Task: estimate the DFT-r2SCAN result for neutral interstitial hafnium (Hf(i)) in Cs2Li2HfSe4 (#21) (pure-element reservoirs, 36-atom supercell).
Answer: formation energy E_f 2.2 eV

Q: What does DFT-r2SCAN give for a neutral Al-on-Zr antisite in ZrGaAl2 (I4/mmm) (36-atom cell, from the pure elements)?
A: The formation energy E_f is 3.1 eV.

Q: What does OFR2 give for a neutral platinum vacancy (VPt) (next to 5 Mg and 3 Zr) in Mg2ZrPt3 (#164) (pure-element reservoirs, 36-atom supercell) (remark: doubtful: it includes the strain energy of another functional's geometry)?
A: The formation energy E_f is 1.7 eV.

Q: What does MACE-MPA-0 (machine-learned potential) give for a neutral V vacancy (site 1 of 2) in V2Mn4GeSi (P4/mmm) (32-atom cell, from the pure elements)?
A: The formation energy E_f is 2.7 eV.